- orthorhombic La2Ni3 in Cmce, #64, +2% uniaxial strain along [001], other dimensions held: DFT (LDA) electronic density of states near the Fermi level (within about 0.2 eV) 0.847 states/eV per atom, strain energy per atom 2.802 meV/atom, longitudinal stress in uniaxial tension (+) or compression (−) 2.404 GPa
- triclinic Mg4TiSnO8 in P-1, #2, -1% biaxial strain in the (001) plane: DFT (r2SCAN) strain energy per atom 2.323 meV/atom, mean in-plane normal stress in the tension-positive convention -2.832 GPa
- orthorhombic Ga5N2PAs2 in Imm2, #44: AM05 (remark: doubtful: it includes the strain energy of another functional's geometry) enthalpy of formation -0.3 eV per atom
- cubic ZnAg in Fd-3m, #227: AM05 electronic density of states near the Fermi level (within about 0.2 eV) 0.277 states/eV per atom